{"compound": "substitutional S on the Ru site at the Σ3 (112)[1-10] symmetric tilt grain boundary of CsCl-type RuAl", "system": "substituting for Ru 1.3 Å from the boundary plane, one solute atom per 0.87 nm²", "method": "r2SCAN", "remark": "not checked against measurements; the host has moments that may be an artifact", "segregation energy E_seg (zero: solute substituting in bulk RuAl, negative: bound) [eV]": -0.97}